Calculated properties

We ran DFT-PBEsol on Ta3NbO10 (space group Pm) (at 15 GPa) and found that its cell length a is 3.811 Å, its unit-cell parameter b is 3.754 Å, its unit cell dimension c is 12.69 Å, its density ρ is 7.278 g/cc, its average distance from each atom to its closest neighbor is 1.871 Å and its d_min(O–first shell) is 1.795 Å.